We ran PBEsol+D3(BJ) on Si2SSe3 (C2/m) (C2/m order with 50% unlike pairs) (remark: doubtful: it includes the strain energy of another functional's geometry) and found that its energy relative to the Cm order is 0.326 meV/atom.
When MgZnS₂ (No. 1) (P1 atomic arrangement) is calculated with DFT-HSE06, the energy relative to the Cm order is 1.756 meV/atom.
We ran DFT-HSE06 on AgGaSeSO8 (C2/m) (C2/m order with 0% unlike pairs) (remark: doubtful: it includes the strain energy of another functional's geometry) and found that its energy relative to the Cm order is 1.090 meV/atom.
We ran DFT-r2SCAN on Li2HgGeS3Se (P1) (P1 order with 50% unlike pairs) and found that its energy relative to the Cm order is 8.546 meV/atom.
When Ag₂HgSnS₃Se (No. 7) is calculated with SevenNet-0 (machine-learned potential), the energy relative to the Cm order is 61.23 meV/atom.
We ran BEEF-vdW on Y₂Au₂ZnHg₂ (No. 2) (P-1 site ordering, fraction of unlike pairs = 75%) (remark: doubtful: it includes the strain energy of another functional's geometry) and found that its energy relative to the Cm order is -0.170 meV/atom.
We ran DFT-r2SCAN on Cu₂HgGeSe₃Te (No. 39) and found that its energy relative to the Cm order is 0.969 meV/atom.
We ran DFT (LDA) on AgAlSeSO₈ (No. 12) (C2/m site ordering, fraction of unlike pairs = 0%) (remark: doubtful: it includes the strain energy of another functional's geometry) and found that its energy relative to the Cm order is 4.141 meV/atom.
We ran BEEF-vdW on TaV₃B₄ (No. 8) (Imm2 atomic arrangement) (remark: doubtful: it includes the strain energy of another functional's geometry) and found that its energy relative to the Cm order is -3.583 meV/atom.
We ran DFT-HSE06 on Sn₂BiSbTe₅ (No. 1) (P1 site ordering, fraction of unlike pairs = 33%) (remark: doubtful: it includes the strain energy of another functional's geometry) and found that its energy relative to the Cm order is 2.662 meV/atom.
When AuZnInSe₃ (No. 9) (P1 site ordering, fraction of unlike pairs = 71%) is calculated with r2SCAN0 (remark: doubtful: it includes the strain energy of another functional's geometry), the energy relative to the Cm order is -1.800 meV/atom.
When Al₂SSeTe (No. 1) (P1 site ordering, fraction of unlike pairs = 62%) is calculated with r2SCAN50 (remark: doubtful: it includes the strain energy of another functional's geometry), the energy relative to the Cm order is -12.01 meV/atom.